Calculated properties

Within rev-vdW-DF2, adsorbed AlCl₃ on the Al-terminated (100) surface of RuAl at a preadsorbed Al coverage of 14.9 atoms nm⁻² (in-plane cell area 1.07 nm²) (remark: the layer is metastable) is found to have a ΔWF on adsorption of 0.90 eV and a highest harmonic wavenumber of the adsorbate of 517 cm-1.
SiH₃SiH₂SiH₂ adsorbed on the Si-terminated NbSi₂(101̄2) surface pre-covered by 6.5 Br nm⁻² (in-plane cell area 1.53 nm²) was studied in rev-vdW-DF2 (remark: the surface itself rearranges; an adsorbed state may be short-lived), where its ΔWF on adsorption equals -0.09 eV and its highest harmonic wavenumber of the adsorbate equals 2180 cm-1.
Sc(Me-amd)Cp2 adsorbed on Al/Sc-terminated Al3Sc(111) precovered with 10.3 Sc per nm² (2.03 nm² cell, Me-amd: N,N'-dimethylacetamidinate) was studied in rev-vdW-DF2 (remark: the program warned about an electronic state; an adsorbate's ring lies on the surface, and has nearly left its metal; an adsorbed state may be short-lived; it may split as it lands), where its ΔWF on adsorption equals -0.32 eV and its highest harmonic wavenumber of the adsorbate equals 3149 cm-1.
AlH(CH₃)₂ on hfac-precovered (2.2 nm⁻²) Al-terminated θ-CuAl₂(001) (1.83 nm² cell, hfac: hexafluoroacetylacetonate) was studied in rev-vdW-DF2 (remark: the layer rearranges into a lower form than its reference; the search may have missed a lower arrangement of the layer), where its ΔWF on adsorption equals -0.13 eV and its highest harmonic wavenumber of the adsorbate equals 3040 cm-1.
Within rev-vdW-DF2, Al(CH₃)₃ adsorbed on the Al-terminated Al₃Ta(110) surface pre-covered by 8.6 C nm⁻² (in-plane cell area 1.4 nm²) (remark: the surface itself rearranges; the layer rearranges into a lower form than its reference; an adsorbed state may be short-lived; it may split as it lands; the layer has a lower arrangement that the search missed; may include a further rebuilding of the surface) is found to have a ΔWF on adsorption of -0.01 eV and a highest harmonic wavenumber of the adsorbate of 3007 cm-1.